Crystal; Space group; Case; Functional; Ne–host binding energy for a single guest atom [eV]; Effective volume of one added neon atom [Å3]; Change in total cell magnetisation on addition of one neon atom [μB]
ordered Mg0.5Hg0.5Se0.5S0.5; R3m, #160; Ne_i defect; r²SCAN+rVV10; -0.73; 9.1; 0.00